LaRuNiGa₂ (space group P4/nmm, tetragonal)
functional: PBEsol
D(E) averaged from about 0.4 eV below to about 0.4 eV above E_F: 0.725 states/eV per atom

BaOsO₃ (space group Pm3̄m, cubic), V_Ba (q = 0), 35-atom supercell
functional: HSE06
D(E) averaged from about 0.4 eV below to about 0.4 eV above E_F: 0.126 states/eV per atom
degree of spin polarisation around E_F: -97.34 %
highest spin moment of any atom: 1.283 μ_B

PtPd6Ag (space group P4/mmm), Ni substituting for Pt, 1 in 4
functional: r2SCAN
D(E) averaged from about 0.4 eV below to about 0.4 eV above E_F: 1.141 states/eV per atom
degree of spin polarisation around E_F: -32.42 %
highest spin moment of any atom: 1.219 μ_B

SrSbH (space group P1, triclinic)
functional: LDA
D(E) averaged from about 0.4 eV below to about 0.4 eV above E_F: 0.137 states/eV per atom

Ca₃Au₂Zn₂Sb₄ (space group P3̄m1, trigonal), V_Ca (q = 0) (12-fold site), 44-atom supercell
functional: HSE03
D(E) averaged from about 0.4 eV below to about 0.4 eV above E_F: 0.130 states/eV per atom

ordered Hf₂.₅Ti₀.₅CN₂ (space group P3̄m1, trigonal), V_Hf (q = 0) (site 3 of 3), 36-atom supercell
functional: PBEsol
D(E) averaged from about 0.4 eV below to about 0.4 eV above E_F: 0.236 states/eV per atom

LaCo₃Ga₂ (space group P6/mmm, hexagonal), Zn_Ga, sublattice concentration 1/12
functional: r2SCAN
D(E) averaged from about 0.4 eV below to about 0.4 eV above E_F: 0.693 states/eV per atom
degree of spin polarisation around E_F: -40.03 %
total spin magnetic moment of the cell: 18.69 μ_B
highest spin moment of any atom: 1.737 μ_B

Au₄In₂Sb (space group P2₁/m, monoclinic), In_Au (q = 0) (10-fold site), 28-atom supercell
functional: PBEsol
D(E) averaged from about 0.4 eV below to about 0.4 eV above E_F: 0.403 states/eV per atom

Ni3CuAl2 (space group P4/mmm), neutral Ni-on-Cu antisite, 24-atom cell
functional: SCAN+rVV10
remark: doubtful: the average over energy may be far from the value at the Fermi level itself, and can even change the other way
D(E) averaged from about 0.4 eV below to about 0.4 eV above E_F: 0.515 states/eV per atom

Ca₃InO (space group Pm3̄m, cubic), Na_Ca, 16.7% Na substitution
functional: HSE06
D(E) averaged from about 0.4 eV below to about 0.4 eV above E_F: 0.362 states/eV per atom

YScCTe (space group P6₃mc, hexagonal), V_Te (q = 0), 32-atom supercell
functional: PBEsol
D(E) averaged from about 0.4 eV below to about 0.4 eV above E_F: 0.384 states/eV per atom

La₂AgZn₄Ge₃ (space group P4̄m2, tetragonal)
functional: HSE06
D(E) averaged from about 0.4 eV below to about 0.4 eV above E_F: 0.211 states/eV per atom

LaPtBN (space group P4/nmm)
functional: r2SCAN
D(E) averaged from about 0.4 eV below to about 0.4 eV above E_F: 0.287 states/eV per atom

SrPdAgSi₂ (space group I4̄m2, tetragonal)
functional: r2SCAN
D(E) averaged from about 0.4 eV below to about 0.4 eV above E_F: 0.404 states/eV per atom

CuAl2-type Ta₂Ni (space group I4/mcm, tetragonal), Fe_Ni, sublattice concentration 1/8
functional: MS0
D(E) averaged from about 0.4 eV below to about 0.4 eV above E_F: 0.891 states/eV per atom

TaW₃S₅Se₃ (space group P3m1, trigonal)
functional: r²SCAN+D3(BJ)
D(E) averaged from about 0.4 eV below to about 0.4 eV above E_F: 0.182 states/eV per atom